Simulation summary

K2Sr2CuO2(CO3)2 (Cmce) | DFT-r2SCAN | largest atomic moment 0.49 μB | magnetisation 0.00 T | lead of parallel spins over the best other order -53 meV per magnetic atom
copper manganese oxide Cu3Mn5O12 (Im-3, cubic) | r2SCAN+U | largest atomic moment 4.56 μB | magnetisation 0.88 T